First-principles data

We ran rev-vdW-DF2 on CHOH on CH2CHCHCH2/Ru(0001) at a precoverage of 2.0 CH2CHCHCH2/nm² (1.02 nm² surface supercell) (remark: an adsorbed state may be short-lived) and found that its nearest surface Ru distance from adsorbate C is 2.06 Å, its nearest surface Ru distance from adsorbate O is 2.25 Å, its d(C–H) in the adsorbate is 1.11 Å, its d(C–O) in the adsorbate is 1.49 Å and its d(O–H) in the adsorbate is 0.98 Å.